Calculated properties

Calculations on a surface Mo atom (bonded to 10 Mo, and to Hf of the adsorbate; level with the adsorbate-free surface's top heavy atom) beside the adsorbed product of the step Hf(NMe2)4 → Hf(NMe2)3* + NMe2* on bare Mo(110) (coverage 0.89 per nm²) with r2SCAN+rVV10 (remark: the product may have lower forms) yield a shortest bond length Mo-Mo of 2.65 Å, a longest bond length Mo-Mo of 3.19 Å and a bond length Mo-Hf (to the adsorbate) of 2.82 Å.